## amorphous HfO2 with 6.7 OH per 100 Å² of surface, reaction O-H* + LaCp3 → O-La(C5H5)2* + CpH (LaCp3 = tris(cyclopentadienyl)lanthanum) at a full inhibitor layer of aniline (bound by aniline + OH* → C6H6N* + H2O; 4.2 per nm²), less one molecule per cell,, 1.19 nm² slab cell, gas phase at 10 Pa
transition-state theory on ωB97M-V//r2SCAN+rVV10 results
remark: not checked against measurements; a surface atom is drawn up, over an unknown barrier; an unconfirmed saddle; one patch of a glass that a learned potential made; with estimated vibrations
common logarithm of the forward reaction rate coefficient (per second, from the adsorbed state) at 250 °C: -9.4

## Ru(0001) (clean surface), reaction Ru(tmm)(CO)3 → Ru(tmm)(CO)2* + CO* (Ru(tmm)(CO)3 = tricarbonyl(trimethylenemethane)ruthenium) at a full inhibitor layer of octylphosphonic acid (bound by OctPO3H2 → PC8H18O3* + ½ H2; 5.7 per nm²), 1.57 nm² slab cell, gas phase at 10 Pa
transition-state theory on rev-vdW-DF2//r2SCAN+rVV10 results
remark: not checked against measurements; a surface atom is drawn up, over an unknown barrier; an inhibitor lifts off the surface, over an unknown barrier; from a constrained structure, not a true saddle; includes a rearrangement of the surface; other bonds change too; the top may be a constrained point on the way into the layer; with estimated vibrations
common logarithm of the forward reaction rate coefficient (per second, from the adsorbed state) at 250 °C: -61.4

## bare W(110), reaction [C3H5O]* + Hf(NMe2)4 → NMe2* + [C3H5O]Hf(NMe2)3* (Hf(NMe2)4 = tetrakis(dimethylamido)hafnium) at a full inhibitor layer of acetone (bound by acetone → C3H5O* + ½ H2; 4.7 per nm²), less one molecule per cell,, 1.48 nm² cell, gas at 10 Pa
transition-state theory on optB88-vdW//r2SCAN+rVV10 results
remark: not checked against measurements; an unconfirmed saddle; with estimated vibrations
common logarithm of the forward reaction rate coefficient (per second, from the adsorbed state) at 250 °C: -7.1

## Cu(110) (clean surface), reaction Ru(EtCp)2 → Ru(EtCp)* + EtCp* (Ru(EtCp)2 = bis(ethylcyclopentadienyl)ruthenium), 1.08 nm² slab cell, gas phase at 10 Pa
transition-state theory on optB88-vdW//r2SCAN+rVV10 results
remark: r2SCAN+rVV10 missed its lab check on sticking probabilities; crowded by its periodic images; the saddle covers only part of the step; with estimated vibrations
common logarithm of the forward reaction rate coefficient (per second, from the adsorbed state) at 250 °C: 2.2

## clean (100)-oriented TiN surface, reaction RuO4 → RuO4* (between the inhibitors) at a full inhibitor layer of 1-hexyne (bound by BuCCH → C6H9* + ½ H2; 5.6 per nm²), 1.78 nm² slab cell, gas phase at 10 Pa
transition-state theory on rev-vdW-DF2//r2SCAN+rVV10 results
remark: not checked against measurements; from a constrained structure, not a true saddle; its electronic state is in doubt; the adsorbed precursor is ionized, so this holds only at about one per cell; the inhibitors move aside, over an unknown barrier; the top may be a constrained point on the way into the layer; with estimated vibrations
common logarithm of the forward reaction rate coefficient (per second, from the adsorbed state) at 250 °C: 8.2

## amorphous SiO2 with 4.1 OH per 100 Å² of surface, reaction O-[C10H23Si]* + Ru(EtCp)2 → O-Ru(EtCp)* + [C10H23Si]EtCp (Ru(EtCp)2 = bis(ethylcyclopentadienyl)ruthenium) at a full inhibitor layer of (dimethylamino)dimethyl(octyl)silane (bound by SiMe2(nOct)(NMe2) + H* → SiC10H23* + C2H7N; 2.8 per nm²), less one molecule per cell,, 1.45 nm² slab cell, gas phase at 10 Pa
transition-state theory on HSE06-D3(BJ)//r2SCAN+rVV10 results
remark: not checked against measurements; from a constrained structure, not a true saddle; one patch of a glass that a learned potential made; the reference layer relaxed to a lower form; the slab has a lower form; with estimated vibrations
common logarithm of the forward reaction rate coefficient (per second, from the adsorbed state) at 250 °C: -45.5

## β-Si3N4(0001) with 6.0 Si-H and 6.0 NH per nm², reaction N-H* + Ru(EtCp)2 → N-Ru(EtCp)* + EtCpH (Ru(EtCp)2 = bis(ethylcyclopentadienyl)ruthenium), 1.50 nm² cell, gas at 10 Pa
transition-state theory on rev-vdW-DF2//r2SCAN+rVV10 results
remark: this method missed its lab check on sticking probabilities; with estimated vibrations
common logarithm of the forward reaction rate coefficient (per second, from the adsorbed state) at 250 °C: -15.4

## Mo(110) (clean surface), reaction [C6H13S]* + MoO2Cl2 → Cl* + [C6H13S]MoO2Cl* at a full inhibitor layer of hexanethiol (bound by HexSH → C6H13S* + ½ H2; 5.9 per nm²), less one molecule per cell,, 1.54 nm² slab cell, gas phase at 10 Pa
transition-state theory on optB88-vdW//r2SCAN+rVV10 results
remark: not checked against measurements; from a constrained structure, not a true saddle; the adsorbed precursor is ionized, so this holds only at about one per cell; the reference layer relaxed to a lower form; the top may be a constrained point on the way into the layer; with estimated vibrations
common logarithm of the forward reaction rate coefficient (per second, from the adsorbed state) at 400 °C: 3.8